When As for Si in the film (site 8, with 7 Ti and 1 Si as neighbours) at a contact of amorphous Ti0.50Si0.50 on Si, sample 1 is calculated with r2SCAN (VASP, relaxed, force limit: 0.01), the segregation energy from the bulk is -1.16 eV, the shift of the electron barrier is 0.00546 eV and the volume added by the dopant is 2.23 Å³.
When Sb for Ge in plane 2 (site 3, with 1 Ge and 3 Si as neighbours) at a contact of amorphous Ti0.33(Si,Ge)0.67 on Si0.5Ge0.5, sample 1 is calculated with r2SCAN (VASP, relaxed), the segregation energy from the bulk is -0.622 eV, the shift of the electron barrier is -0.599 eV and the volume added by the dopant is 7.81 Å³.